{"formula": "reaction SiCH3* + H* → CH4* + Si* on Si-terminated tetragonal MoSi2(112) precovered with 14.5 O per nm²", "case": "1.24 nm² cell", "xc": "r2SCAN+rVV10//rev-vdW-DF2", "remark": "the same calculation in rev-vdW-DF2 missed its lab check on clean surfaces' barriers; the surface itself rearranges; the layer rearranges into a higher form than its reference, and a lower one may exist; the layer has a lower arrangement that the search missed; may include a further rebuilding of the surface; a lower minimum lies just before the saddle", "activation barrier with respect to the separately adsorbed reactants [eV]": 1.74}